According to DFT (PBEsol), Li₂MgCl₂Br₂ [Cmmm, no. 65] has a Hill-averaged shear modulus G_H of 13.65 GPa, a VRH-averaged elastic modulus E of 34.71 GPa, a Hill-averaged Poisson ratio of 0.271, an isotropic aggregate V_P of 3.773 km s⁻¹ and a S-wave velocity of the polycrystalline material of 2.115 km s⁻¹.
At the MACE-MPA-0 (machine-learned potential) level, BaSrGa₄O₈ [P-31m, no. 162] shows a Hill-averaged shear modulus G_H of 35.64 GPa, a VRH-averaged elastic modulus E of 94.08 GPa, a C11 of 141.8 GPa, a C12 of 85.44 GPa, a C13 of 48.77 GPa and a C33 of 138.6 GPa.